{"formula": "SF₆ on the (101) surface of α-cristobalite SiO₂ carrying 4.9 Si–CH₃ groups per nm²", "case": "coverage 0.61 × 10¹⁴ cm⁻², molecular state", "xc": "rev-vdW-DF2//r²SCAN+rVV10", "remark": "not checked against measurements", "E_ads (negative for stable adsorption) [eV]": -0.17}
{"formula": "1,3-butadiene adsorbed on hydroxylated α-Al2O3(0001), with 15.3 bridging OH per nm²", "case": "coverage 0.73 × 10¹⁴ cm⁻², molecular state", "xc": "RPBE-D3//r²SCAN+rVV10", "remark": "not checked against measurements", "E_ads (negative for stable adsorption) [eV]": -0.52}
{"formula": "HfI₄ on the 2×1 Si(100) surface, each dimer half OH- and half H-terminated, with the OH ends all on one side of the row", "case": "coverage 0.85 × 10¹⁴ cm⁻², molecular state", "xc": "rev-vdW-DF2//r²SCAN+rVV10", "remark": "not checked against measurements", "E_ads (negative for stable adsorption) [eV]": -0.97}
{"formula": "atomic O adsorbed on hydroxylated monoclinic HfO2(-111), with 2.3 terminal OH and 2.3 bridging OH per nm²", "case": "adsorbate density 0.76 nm^-2", "xc": "r²SCAN+rVV10", "remark": "not checked against measurements", "E_ads (negative for stable adsorption) [eV]": -2.61, "E_ads (vs. ½ O₂) [eV]": 0.23}
{"formula": "MoO₂F on Mo(321)", "xc": "RPBE//rev-vdW-DF2", "remark": "the same calculation in rev-vdW-DF2 missed its lab check", "adsorption energy (negative values indicate binding) [eV]": -4.69, "energy of formation from Mo(s), HF(g), H₂O(g) and H₂(g) [eV]": -3.32}